At the BEEF-vdW on rescaled rev-vdW-DF2 geometries level, the Hf_Al defect in the topmost plane of the Al-terminated (100) surface of NiAl (remark: the same calculation in rev-vdW-DF2 missed its lab check on pure metals) shows a segregation energy E_seg with respect to the same type of site at a depth of 5.7 Å (negative if this site is favoured) of -0.70 eV. According to r2SCAN, Re on Pt's site at the top of the slip by 1/6[11-2] on (111) in Pt (space group Fm-3m) (remark: not checked against measurements; the reference site may not be converged) has an E_seg at the site nearest the fault plane, negative for binding of -0.012 eV, a segregation energy at the lowest-energy site near the fault (negative = bound) of -0.040 eV and a change in fault energy per 1% of sites, estimated for a dilute random solid solution of -3.6 mJ/m². At the rev-vdW-DF2 level, Ta substituting for one Co atom in the top layer of Co/Si-terminated CoSi2(110) (remark: this method missed its lab check on pure metals; reference state: metastable, as the impurity lies lower away from the site) shows a segregation energy E_seg with respect to the same type of site at a depth of 3.8 Å (negative if this site is favoured) of -1.08 eV. At the HSE06 on r²SCAN geometries (VASP) level, Cr in an interstitial site at the coherent twin boundary with (111) twin plane in cubic Ge (space group Fd-3m) (charge state +1) (remark: not checked against measurements) shows a segregation energy at the lowest-energy site in the fault (negative = bound) of -0.111 eV.